First-principles data

aqueous [Sb(OH)6]⁻ ion, geometry: octahedral, multiplicity: 1 by ωB97M-V/SMD//B3LYP-D4 with no outer waters => min. Sb–O(hydroxo) Wiberg bond order (WBO) 0.56, WBI_max(Sb–OH) 0.57